Simulation summary

Formula	Symmetry	Case	Method	Principal ¹⁷O hyperfine value (smallest in size) [MHz]	Principal ¹⁷O hyperfine value (middle in size) [MHz]	Principal ¹⁷O hyperfine value (largest in size) [MHz]	Core-polarization part of the isotropic ¹⁷O hyperfine coupling [MHz]
monoclinic HfO$_2$	P2$_1$/c	$\mathrm{Pd_{Hf}}$ center, charge -3, spin 1/2, about C1 symmetry, nucleus: O with 4 Hf at 2.08 to 2.32 Å, 4.56 Å from the atom with the most spin	HSE06	-2.73	-2.75	-5.21	0.54